Calculated properties

AgRaTeF [P4/nmm] by r²SCAN+rVV10 → net magnetic moment μ 0.0 μB per atom
Na3AlF6 [R-3] by r²SCAN+rVV10 → net magnetic moment μ 0.0 μB per atom
MnBr2 (manganese bromide) [P-3m1] by r²SCAN+U+rVV10 → net magnetic moment μ 0.0 μB per atom
PdLi4H4 [P4/nmm] by r2SCAN meta-GGA → net magnetic moment μ 0.0 μB per atom
Zn3LuNa2Ge3 [P3m1] by r2SCAN meta-GGA → net magnetic moment μ 0.0 μB per atom
K4H3Cl [Pm-3m] by rev-vdW-DF2 → net magnetic moment μ 0.0 μB per atom
Ti2HgSi2N5 [P-3m1] by r²SCAN+rVV10 → net magnetic moment μ 0.0 μB per atom
AlTbGeTe [P3m1] by DFT (PBEsol) (remark: 4f moments left out) → net magnetic moment μ 0.0 μB per atom
BN [Amm2] by r²SCAN+D4 → net magnetic moment μ 0.0 μB per atom
CsSnCl3 (cesium tin trichloride) [R-3c] by r²SCAN+rVV10 → net magnetic moment μ 0.0 μB per atom
RbKI2O6 [R3] by r2SCAN meta-GGA → net magnetic moment μ 0.0 μB per atom
PtBa2 [Pnma] by DFT-LDA → net magnetic moment μ 0.0 μB per atom
LiMoO3 [Pnma] by r2SCAN meta-GGA (remark: the magnetic order is undecided) → net magnetic moment μ 0.0 μB per atom
BiAuRb2 [Cmcm] by r2SCAN meta-GGA → net magnetic moment μ 0.0 μB per atom
Zn5Au4K3 [P-3m1] by r²SCAN+rVV10 → net magnetic moment μ 0.0 μB per atom
PtIrMgSc [F-43m] by r2SCAN meta-GGA → net magnetic moment μ 0.0 μB per atom